Calculated properties

HSE06 on r2SCAN geometries predicts that an In atom (bonded to 6 O; 3.92 Å from the defect) at interstitial H (charge -1; as H on metal; nearest metals Ga at 1.5 Å, Ga at 3.0 Å, In at 3.0 Å, Ga at 3.1 Å and Ga at 3.2 Å) in a-InGaO (In:Ga = 3:1) (remark: such values missed their lab check, which had only other elements; a learned potential made the glass; usually not the lowest form at this charge; the sign means little, as η is near 1) has a quadrupole coupling C_Q of ¹¹⁵In of 162 MHz. LAK + defect scattering theory gives Zn(Si) in cobalt monosilicide (space group No. 198) (remark: not checked against measurements; only the initial slope, as a whole at.% may add far less; may not be converged with the cell's size) a residual resistivity in the dilute limit of 306 μΩ cm per at.%.